First-principles data

orthorhombic NbRhP (space group No. 62) by r2SCAN → minimum unscreened plasma energy over polarizations 2.83 eV, lowest plasmon energy ħω_pl 22.14 eV, width of the hyperbolic region 0.00 eV
MgRh4Zn2Al (space group P4/mmm) by r2SCAN → lowest plasmon energy ħω_pl 17.03 eV
tetragonal NbNi$_{14}$Al (space group No. 123) by r²SCAN with spin–orbit coupling → magneto-crystalline anisotropy energy density K$_{MCA}$ 0.64 MJ/m³, magnetic anisotropy energy (MAE) 0.18 meV per magnetic atom, μ₀H_K 3.8 T, κ (magnetic hardness) 2.13, BH_max limit 35 kJ/m³
scheelite lutetium orthoniobate (space group No. 88), lutetium antisite on the niobium site (Lu$_\text{Nb}$), in the growth that favours it most by r²SCAN with HSE06 band edges → formation energy (E$_F$ = E$_g$/2) 0.44 eV
rhombohedral Ba$_6$SnNb$_4$O$_{18}$ (space group No. 166), niobium antisite on the tin site (Nb$_\text{Sn}$) by r²SCAN with HSE06 band edges (remark: further charges may be stable) → transition level ε(+/0) measured from the VBM 3.98 eV, donor ionization energy (+/0) 0.78 eV
tetragonal Ni$_2$PtAu (space group No. 123) by r²SCAN with spin–orbit coupling → magneto-crystalline anisotropy energy density K$_{MCA}$ 2.52 MJ/m³, magnetic anisotropy energy (MAE) 0.43 meV per magnetic atom, μ₀H_K 15 T, κ (magnetic hardness) 4.22, BH_max limit 35 kJ/m³
hexagonal Cr$_3$GeC$_2$ (space group No. 194) by r²SCAN with spin–orbit coupling → magneto-crystalline anisotropy energy density K$_{MCA}$ -0.76 MJ/m³, magnetic anisotropy energy (MAE) -0.10 meV per magnetic atom
tetragonal ZrNbAu (space group No. 129), 197Au Mössbauer spectrum by r2SCAN → Au quadrupole splitting -1.76 mm/s, principal EFG component V$_{zz}$ at the Au site -16.6 ×10²¹ V/m², quadrupole asymmetry parameter for gold 0.00
tetragonal CrMn$_2$Rh (space group No. 123) by r²SCAN with spin–orbit coupling → orbital moment of Mn for c-axis magnetisation 0.011 Bohr magnetons, orbital moment of Rh for c-axis magnetisation 0.026 Bohr magnetons, orbital contribution to the Cr magnetic moment with spins oriented along the a axis -0.009 Bohr magnetons, orbital contribution to the Mn magnetic moment with spins oriented along the a axis 0.011 Bohr magnetons, orbital contribution to the Rh magnetic moment with spins oriented along the a axis 0.030 Bohr magnetons
zinc-blende copper monobromide, on the r2SCAN structure by G0W0@r²SCAN → calculated E$_g$ (direct) 2.45 eV [lab value: band gap = 3.07 eV (zincblende, 4 K, two-photon absorption)]
amorphous In$_{0.09}$Ge$_{0.08}$Sb$_{0.12}$Se$_{0.71}$ by r2SCAN → low-frequency dielectric constant 14.922
La2GaN3 (space group C2/c), O on N's site, site 8f at 0.17 0.32 0.37 by r²SCAN with HSE06 band edges → transition level ε(+/−) measured down from the CBM 0.13 eV